Calculated properties

With r2SCAN+rVV10, we obtain for the band of the symmetric Ru-C stretch of CH bonded to two C and Ru (mixed with the skeletal bend at Ru bonded to seven C and O; one mode per cell) at the reacting site before the step O-Ru(C5H5)(CO)2* + H2O → O-Ru(OH)(CO)2* + CpH (earlier: RuCpEt(CO)2 binds at O-H and loses Et as C2H6) on α-cristobalite SiO2(101) with 4.9 single silanols per nm² (1.6 nm² cell) (remark: not checked against measurements; less sure, as it couples to atoms that were held) an out-of-plane IR intensity per cell of 2.7 km/mol.
Calculations on the band of the skeletal bend at C bonded to C and three F (mixed with the symmetric C-F stretch of CF bonded to C and two F; skeletal bend at C bonded to C and two O; the highest in wavenumber of 4 such; one mode per cell) at the reacting site after the step OH* + CF3COOH → O2CCF3* + H2O on hydroxylated (-111) face of monoclinic-phase HfO2 with singly coordinated OH at 2.3 nm⁻² and bridging OH at 2.3 nm⁻² (in-plane cell area of 1.3 nm²) with rev-vdW-DF2 (remark: not checked against measurements; the product may have lower forms) yield an out-of-plane IR intensity per cell of 28 km/mol.